Simulation summary

Formula, Space group, System, Theory, Remark, Result
SnSi7, Amm2, +2.25% uniaxial strain along [001], PET-MAD-S 1.6 (machine-learned potential), -, "κ_l,avg (300 K) 44.90 W/(m K); average lattice thermal conductivity of the isotopically pure crystal at room temperature 49.67 W/(m K)"
KMg₄As₃, R-3m, lattice fixed to that of KMg₄Sb₃, DD-r2SCANH, -, calculated band-gap energy 1.28 eV
ErPtP, F-43m, -, rVV10+U, -, magnetization M 1.00 Bohr magnetons per atom
LaAuO₂, R-3m, biaxially strained by +1.5% in the (0001) plane, DFT (PBEsol), -, lowest zone-center optical phonon frequency (negative if imaginary) 81.04 cm-1
In₅AlP₄As₂, P3m1, biaxially strained by +0.8% in the (0001) plane, DFT (PBEsol), without LO-TO splitting, highest phonon wavenumber at q = 0 (without LO–TO splitting) 418 cm-1
LuScAu₂O₆, P2/m, "biaxially strained by +4.5% in the (100) plane, cell otherwise fixed", HISS, -, calculated smallest direct gap 2.445 eV; E(ε) − E(0) 68.05 meV atom⁻¹; average of the two in-plane principal stresses (tension taken as positive) 16.63 GPa
CsNO₂ (caesium nitrite), C2, -, GAM, -, static ε_r 5.0
Li₂TlAsTe₄, I-42m, -, MVS, -, calculated band-gap energy 0.53 eV
Cs₂FeGeTe₄, I-42m, -, PET-OMat-S (machine-learned potential), -, bulk modulus K 14 GPa
Pb₄GeSn₃, P-43m, -, DFT (PBEsol), -, bulk modulus K 36 GPa
MgZn2O3, I-4m2, -, r2SCAN meta-GGA, -, unit cell dimension a 3.236 Å; lattice parameter c 13.56 Å; mass density 4.748 g/cc; avg. NN distance r_NN 1.970 Å; smallest first-neighbour distance of oxygen 1.962 Å; distance from O to its farthest first-shell neighbor 1.982 Å
Ga₅AlP₂As₄, R3, "under uniaxial strain of +3.6% in the [1-100] direction, other dimensions fixed", SevenNet-0 (machine-learned potential), without LO-TO splitting, highest phonon wavenumber at q = 0 (without LO–TO splitting) 354 cm-1
PbCd₃Se₃Te, Pmm2, biaxially strained by -3% in the (010) plane, r2SCAN meta-GGA, -, distance from Se to its farthest first-shell neighbor 2.989 Å; relative change in the (010) interplanar spacing 3.919 %
Fe₂RuCo₃Ga₆, C2/m, -, SOGGA11, doubtful: the cell and its end members may not have kept one structure, energy relative to the composition-weighted average of FeCoGa₂ and RuCoGa₂ in their P4/mmm forms 3.088 meV atom⁻¹
Al₄N₂PSb, Cm, -, r2SCAN meta-GGA, -, mean atomic volume 15.6 Å³ per atom
1T-manganese diselenide, P-3m1, biaxially strained by +0.75% in the (0001) plane, r2SCAN+rVV10, -, relative change in the (0001) interplanar spacing -0.923 %
B19 MoIr, -, -, r2SCAN meta-GGA, -, electronic DOS in a window of about ±0.2 eV centered on the Fermi energy 0.652 states/eV per atom; mean carrier speed at the Fermi energy 5.676 10⁵ m/s
TiSb₂ (titanium diantimonide), I4/mmm, -, DFT (PBEsol), -, product of resistivity and electron mean free path in the ab plane 11.08 10⁻¹⁶ Ω m²; product of resistivity and electron mean free path along the c direction 11.03 10⁻¹⁶ Ω m²
HfZr2SiC4, P3m1, +0.75% biaxial strain in the (11-20) plane, DFT-LDA, -, E(ε) − E(0) 1.412 meV atom⁻¹; average of the two in-plane principal stresses (tension taken as positive) 2.117 GPa
BeAl2Te2Se2, P1, -, TASK, -, calculated band-gap energy 3.13 eV
K2AuAs, Cmcm, -, r2SCAN meta-GGA, -, electron band mass 0.32 m₀
NbCo₅, Cmmm, -, r2SCAN meta-GGA, without LO-TO splitting, highest phonon wavenumber at q = 0 (without LO–TO splitting) 276 cm-1
GaAlTe3, R32, -, DFT-LDA, -, formation energy from the elements -0.25 eV atom⁻¹
VRuCu₂, P4/mmm, -, DFT (PBEsol), -, formation energy from the elements 0.01 eV atom⁻¹